binary-encounter-Bethe (BEB) theory on G0W0 levels//ωB97X-D3(BJ) run on gaseous Fe(CO), name: carbonyliron (remark: not checked against measurements; a ground state's spin is unsure) finished: peak total electron-impact ionization cross section = 7.75 Å², electron energy at the peak of the ionization cross section = 84 eV
RPBE//rev-vdW-DF2 run on reaction Co(iPr-amd)2* → Co(iPr-amd)* + iPr-amd* on Co/Si-terminated CoSi(100) precovered with 14.1 Si per nm², 1.56 nm² cell, iPr-amd: N,N'-diisopropylacetamidinate (remark: the barrier may be far too high, as the path may not begin at the reactant's lowest pose; the path may rise further; only an estimate, as no saddle converged; may be bound too weakly, as this method favours another spin; the reactant is unbound in this method, so this means little) finished: activation barrier from the adsorbed reactant = 0.38 eV
r2SCAN+rVV10 run on Y+Mo co-substituted Hf0.5Zr0.5O2 with the tetragonal P42/nmc structure (cation-site fractions: 12.5% Y, 6.25% Mo), stress-free, one quasi-random Hf13Zr13Y4Mo2O64 cell (remark: the tetragonal cell is distorted, and is tetragonal only on average) finished: mean Born effective charge of Y = 4.00 e, mean Born effective charge of Hf = 5.34 e, mean Born effective charge of Zr = 5.44 e, mean Born effective charge of Mo = 6.05 e, mean Born effective charge of O = -2.63 e
rev-vdW-DF2 run on the reaction AlH(CH3)2* → AlH(CH3)* + CH3* on Al/Sc-terminated Al3Sc(111) precovered with 2.5 (MeCp) per nm², 2.03 nm² cell (remark: this method puts whole depositions too far uphill; the surface itself rearranges; the layer rearranges into a higher form than its reference, and a lower one may exist; may include a further rebuilding of the surface) finished: reaction energy (each species adsorbed separately) = -0.13 eV